Computed values

rock-salt HfC, (001) slab, 11.6 Å thick film / PBE / mean distance to the closest neighbouring atom 2.277 angstrom / film thickness t from the outermost nuclear positions 9.314 angstrom / smallest interatomic separation 2.223 angstrom
Sn2PtS4Se2 in P-3m1, V(Pt)^×, supercell size: 36 atoms / rev-vdW-DF2 / mean outward NN displacement Δr around the defect -0.128 angstrom / maximum displacement of a host atom from its unrelaxed position 0.786 angstrom